DFT results

Formula & Space group & System & Theory & Remark & Result \\
\hline
2H-tungsten(IV) selenide & - & substitutional Ta impurity at the W site, 2H polytype, at the measured lattice, charge -1, atom: Se with 2 W at 2.53 Å and 1 Ta at 2.56 Å, 2.6 Å from the defect & HSE06 ΔSCF on r2SCAN geometries & such values missed their lab check, which had only other elements & change in selenium 3d binding energy from its perfect-crystal value -0.62 eV \\
amorphous HfO$_2$/monolayer WSe$_2$ stack & - & Se atom (bonded to 3 W at 2.49 to 2.54 Å; 3.1 Å from the defect's centre; 1.7 Å into the monolayer WSe2 from the interface) at a Se vacancy (charge 0; 1.6 Å into the monolayer WSe2 from the interface) in a stack & HSE06 ΔSCF on HSE06+D3(BJ) geometries & atoms' shifts narrowly missed their lab check; one small model of the interface & Se 3d core-level shift (CLS) referenced to the same atom in the defect-free cell -0.02 eV \\
h-BN on monolayer WSe2 & - & Se atom (bonded to 3 W at 2.52 Å; 1.6 Å into the monolayer WSe2 from the interface) in a stack & r2SCAN ΔSCF on HSE06+D3(BJ) geometries & atoms' shifts narrowly missed their lab check; one small model of the interface & core-level Se 3d binding-energy shift (relative to the mean line inside the monolayer WSe2) 0.00 eV \\
diamond cubic elemental silicon & Fd-3m, No. 227 & complex of Se on a lattice site and the Cl interstitial, charge +1, atom: Se with 6 Si at 2.40 to 2.98 Å and 1 Cl at 2.69 Å, part of the defect & PBEsol ΔSCF on r2SCAN geometries & such values missed their lab check, which had only other elements; one k-point can split like atoms by about 0.3 eV; less sure, as charge may have moved towards the hole & Se 3d core-level shift with respect to Se_Si in the 0 charge state 0.06 eV \\